DFT results

crystal  space group  method  theoretical density [g/cm^3]  energy above the convex hull of competing phases [meV per atom]  atomization energy per atom [eV atom⁻¹]  N(EF) [per eV per atom]
Fe3V3AsSe3  R3m  DFT (r2SCAN)  6.18  342  4.16  0.37